## ScInGa2N4 [C2/m], Cd substituting for Ga, 1 in 8
r2SCAN meta-GGA results
unit cell dimension a: 10.38 Å
unit cell dimension b: 3.166 Å
c: 5.410 Å
avg. dopant–NN distance (6 neighbors): 2.309 Å
change in average atomic volume: 2.351 %

## MoPt₂Si₃ [Pmc2₁], W_Mo defect, on 1 of 4 sublattice sites
r2SCAN meta-GGA results
unit cell dimension a: 3.487 Å
unit cell dimension b: 9.204 Å
c: 5.504 Å
avg. dopant–NN distance (10 neighbors): 2.671 Å
change in average atomic volume: 0.044 %

## LiAc₂FeO₆ [Fm3̄m]
r2SCAN meta-GGA results
remark: not the ground state
unit cell dimension a: 7.783 Å

## Ga₂Al [P4/mmm]
r2SCAN meta-GGA results
unit cell dimension a: 2.981 Å
c: 6.049 Å

## Ti5Se4 [I4/m], Br substituting for Se, 1 in 12
r2SCAN meta-GGA results
unit cell dimension a: 9.693 Å
c: 3.485 Å
avg. dopant–NN distance (6 neighbors): 2.677 Å
change in average atomic volume: -0.061 %

## MgAl2O4 [Cmcm], Pd substituting for Al, 1 in 12
HSE06 hybrid DFT results
unit cell dimension a: 2.801 Å
unit cell dimension b: 9.236 Å
c: 9.377 Å
avg. dopant–NN distance (6 neighbors): 2.050 Å
change in average atomic volume: 2.106 %

## BaZrGeO5 [C2/c], Sb substituting for Ge, 1 in 4
HSE06 hybrid DFT results
unit cell dimension a: 7.271 Å
unit cell dimension b: 9.608 Å
c: 7.758 Å
avg. dopant–NN distance (4 neighbors): 1.986 Å
change in average atomic volume: 2.733 %

## Hf₂Pt₂S₃Se₅ [P3m1], Zr_Hf defect (site 2 of 2), on 1 of 8 sublattice sites
r2SCAN+D3(BJ) results
unit cell dimension a: 3.676 Å
c: 23.00 Å
avg. dopant–NN distance (6 neighbors): 2.620 Å
change in average atomic volume: -0.028 %

## alpha-titanium, La_Ti defect, on 1 of 36 sublattice sites
r2SCAN meta-GGA results
unit cell dimension a: 2.954 Å
c: 4.678 Å
avg. dopant–NN distance (12 neighbors): 3.026 Å
change in average atomic volume: 2.134 %

## Ca₂RhAgN [P4/mmm]
r2SCAN meta-GGA results
unit cell dimension a: 5.024 Å
c: 3.792 Å

## stannite-type copper zinc tin sulfide, Pd_Cu defect, on 1 of 10 sublattice sites
r2SCAN meta-GGA results
unit cell dimension a: 5.405 Å
c: 10.93 Å
avg. dopant–NN distance (4 neighbors): 2.394 Å
change in average atomic volume: 0.696 %

## Fe₄Co₂PtNi₉ [Pmmm], Ga_Ni defect (site 2 of 5), 11.1% Ga substitution
r2SCAN meta-GGA results
unit cell dimension a: 3.623 Å
unit cell dimension b: 3.642 Å
c: 13.87 Å
avg. dopant–NN distance (12 neighbors): 2.523 Å
change in average atomic volume: 1.688 %

## YbAs [Fm-3m], Y substituting for Yb, 1 in 16
r2SCAN meta-GGA results
remark: doubtful
unit cell dimension a: 5.778 Å
avg. dopant–NN distance (6 neighbors): 2.899 Å

## PtNiAl₃ [P3m1], Ir_Pt defect, on 1 of 6 sublattice sites
r2SCAN meta-GGA results
unit cell dimension a: 4.112 Å
c: 5.037 Å
avg. dopant–NN distance (11 neighbors): 2.608 Å
change in average atomic volume: -0.148 %

## Co4Pt3Pd [P4/mmm], Ga substituting for Co (next to 4 Co, 4 Pd and 4 Pt), 6.25% Ga
DFT (PBEsol) results
unit cell dimension a: 2.666 Å
c: 14.61 Å
avg. dopant–NN distance (12 neighbors): 2.649 Å
change in average atomic volume: 0.715 %

## Zr₆AuSn [Pm3̄], Ga_Sn defect, on 1 of 4 sublattice sites
r2SCAN meta-GGA results
unit cell dimension a: 5.546 Å
avg. dopant–NN distance (12 neighbors): 3.076 Å
change in average atomic volume: -0.929 %